Simulation summary

Al3NPAs (space group No. 156), [0001] axis strained uniaxially by +0.75% by vdW-DF-cx -> total energy per atom referenced to zero strain 0.455 meV/atom, axial stress under uniaxial loading (tensile positive) 1.145 GPa